When BaGa2ZrO6 (P4/mmm) is calculated with r²SCAN, the hole conductivity effective mass (directional harmonic mean) is 1.180 mₑ.

We ran PW91 on Sc2GaAlO6 (P-6m2) (-2.4% biaxial strain in the (0001) plane) and found that its hole conductivity effective mass (directional harmonic mean) is 1.350 mₑ, its strain energy per atom is 13.90 meV per atom and its ⟨σ∥⟩ (tension positive) is -8.646 GPa.

We ran PBEsol on monoclinic HfO2 (P21/c) (at 9 GPa) (remark: doubtful) and found that its hole conductivity effective mass (directional harmonic mean) is 1.562 mₑ.

We ran LDA on ordered MoS1.75Se0.25 (P3m1) (biaxially strained by -0.5% in the (0001) plane) and found that its hole conductivity effective mass (directional harmonic mean) is 0.917 mₑ.